Calculated properties

With ωB97M-V//ωB97X-D3(BJ), we obtain for the gas-phase ion-pair formation e⁻ + Zr(CF3)(OMe)3 → Zr(CF3)(OMe)2⁺ (rearranged) + OCH3⁻ + e⁻ (remark: not checked against measurements) a thermochemical threshold energy at 0 K of 8.53 eV.